Calculated properties

## Cs2PbCl2At2 (I4/mmm)
PBEsol results
total (electronic + ionic) dielectric constant: 11

## RuCu<sub>3</sub>Al<sub>8</sub> (C222), under biaxial strain of +1.2% in the (010) plane
r2SCAN results
calculated bandgap energy: 0.0 eV